{"compound": "unsupported monoclinic θ-Al2O3(100) film (C2/m, 2 cation layers)", "system": "indexed on a 11.8 × 2.9 × 5.6 Å cell, bare", "method": "r²SCAN+rVV10", "remark": "not checked against measurements", "interlayer spacing between cation layers 1 and 2 (numbered from the surface, averaged over both faces) [Å]": 2.828}
{"compound": "vacuum-separated HfO2 (100) slab containing 6 cation planes and constructed from the nonpolar orthorhombic structure (space group Pbcn)", "system": "indexed on a 4.9 × 5.7 × 5.2 Å cell, with 1 H2O taken up on each face per 30 Å² cell", "method": "r²SCAN+rVV10", "remark": "not checked against measurements", "interlayer spacing between cation layers 1 and 2 (numbered from the surface, averaged over both faces) [Å]": 2.455, "interlayer spacing between cation layers 2 and 3 (numbered from the surface, averaged over both faces) [Å]": 2.449, "interlayer spacing between cation layers 3 and 4 (numbered from the surface, averaged over both faces) [Å]": 2.446}
{"compound": "isolated TiO2(001) slab of 6 cation layers cleaved from bulk anatase (I41/amd)", "system": "2×2 cell, with 6 H2O taken up on each face per 57 Å² cell", "method": "r²SCAN+rVV10", "remark": "not checked against measurements; some molecules are loosely bound and turn easily; sensitive to the arrangement of H", "interlayer spacing between cation layers 1 and 2 (numbered from the surface with the higher vacuum level) [Å]": 2.383, "interlayer spacing between cation layers 2 and 3 (numbered from the surface with the higher vacuum level) [Å]": 2.377, "interlayer spacing between cation layers 3 and 4 (numbered from the surface with the higher vacuum level) [Å]": 2.383, "interlayer spacing between cation layers 4 and 5 (numbered from the surface with the higher vacuum level) [Å]": 2.375, "interlayer spacing between cation layers 5 and 6 (numbered from the surface with the higher vacuum level) [Å]": 2.370}
{"compound": "freestanding ZrO2 membrane with (011) faces and 8 cation layers, derived from the monoclinic P21/c polymorph", "system": "bare", "method": "r²SCAN+rVV10", "remark": "not checked against measurements", "interlayer spacing between cation layers 1 and 2 (numbered from the surface, averaged over both faces) [Å]": 1.286, "interlayer spacing between cation layers 2 and 3 (numbered from the surface, averaged over both faces) [Å]": 2.273, "interlayer spacing between cation layers 3 and 4 (numbered from the surface, averaged over both faces) [Å]": 1.496, "interlayer spacing between cation layers 4 and 5 (numbered from the surface, averaged over both faces) [Å]": 2.184}
{"compound": "vacuum-separated Hf0.5Zr0.5O2 (011) slab containing 12 cation planes and constructed from the nonpolar orthorhombic structure (space group Pbcn)", "system": "indexed on a 4.9 × 5.7 × 5.2 Å cell, Hf and Zr in alternate planes, bare", "method": "r²SCAN+rVV10", "remark": "not checked against measurements", "interlayer spacing between cation layers 1 and 2 (numbered from the surface with the higher vacuum level) [Å]": 1.555, "interlayer spacing between cation layers 2 and 3 (numbered from the surface with the higher vacuum level) [Å]": 1.963, "interlayer spacing between cation layers 3 and 4 (numbered from the surface with the higher vacuum level) [Å]": 1.999, "interlayer spacing between cation layers 4 and 5 (numbered from the surface with the higher vacuum level) [Å]": 1.873, "interlayer spacing between cation layers 5 and 6 (numbered from the surface with the higher vacuum level) [Å]": 1.906, "interlayer spacing between cation layers 6 and 7 (numbered from the surface with the higher vacuum level) [Å]": 1.949}
{"compound": "cubic MgO (210) slab model (rock salt, Fm-3m, 16 cation layers, no substrate)", "system": "2×1 cell, with 2 HF taken up on each face per 39 Å² cell", "method": "r²SCAN+rVV10", "remark": "not checked against measurements", "interlayer spacing between cation layers 1 and 2 (numbered from the surface, averaged over both faces) [Å]": 0.720, "interlayer spacing between cation layers 2 and 3 (numbered from the surface, averaged over both faces) [Å]": 1.066, "interlayer spacing between cation layers 3 and 4 (numbered from the surface, averaged over both faces) [Å]": 0.924, "interlayer spacing between cation layers 4 and 5 (numbered from the surface, averaged over both faces) [Å]": 0.926, "interlayer spacing between cation layers 5 and 6 (numbered from the surface, averaged over both faces) [Å]": 0.936, "interlayer spacing between cation layers 6 and 7 (numbered from the surface, averaged over both faces) [Å]": 0.945}
{"compound": "unsupported (0001) slab of corundum-type α-Ga2O3 (space group R-3c) containing 5 cation layers", "system": "indexed on a 5.0 × 5.0 × 13.4 Å cell, bare", "method": "r²SCAN+rVV10", "remark": "not checked against measurements", "interlayer spacing between cation layers 1 and 2 (numbered from the surface, averaged over both faces) [Å]": 1.772, "interlayer spacing between cation layers 2 and 3 (numbered from the surface, averaged over both faces) [Å]": 2.324}
{"compound": "freestanding (110)-oriented film of GeO2 in the α-PbO2 structure (Pbcn, 5 cation layers thick)", "system": "indexed on a 4.3 × 5.3 × 4.8 Å cell, bare", "method": "r²SCAN+rVV10", "remark": "not checked against measurements", "interlayer spacing between cation layers 1 and 2 (numbered from the surface, averaged over both faces) [Å]": 3.325, "interlayer spacing between cation layers 2 and 3 (numbered from the surface, averaged over both faces) [Å]": 3.337}
{"compound": "cubic ZnO (110) slab model (rock salt, Fm-3m, 12 cation layers, no substrate)", "system": "bare", "method": "r²SCAN+rVV10", "remark": "not checked against measurements", "interlayer spacing between cation layers 1 and 2 (numbered from the surface, averaged over both faces) [Å]": 1.290, "interlayer spacing between cation layers 2 and 3 (numbered from the surface, averaged over both faces) [Å]": 1.638, "interlayer spacing between cation layers 3 and 4 (numbered from the surface, averaged over both faces) [Å]": 1.451, "interlayer spacing between cation layers 4 and 5 (numbered from the surface, averaged over both faces) [Å]": 1.536, "interlayer spacing between cation layers 5 and 6 (numbered from the surface, averaged over both faces) [Å]": 1.490, "interlayer spacing between cation layers 6 and 7 (numbered from the surface, averaged over both faces) [Å]": 1.519}
{"compound": "unsupported w-GaN(11-20) film (P6_3mc, 10 cation layers)", "system": "with 4 H2O taken up on each face per 29 Å² cell", "method": "r²SCAN+rVV10", "remark": "not checked against measurements", "interlayer spacing between cation layers 1 and 2 (numbered from the surface, averaged over both faces) [Å]": 2.346, "interlayer spacing between cation layers 2 and 3 (numbered from the surface, averaged over both faces) [Å]": 1.591, "interlayer spacing between cation layers 3 and 4 (numbered from the surface, averaged over both faces) [Å]": 1.593, "interlayer spacing between cation layers 4 and 5 (numbered from the surface, averaged over both faces) [Å]": 1.588, "interlayer spacing between cation layers 5 and 6 (numbered from the surface, averaged over both faces) [Å]": 1.593}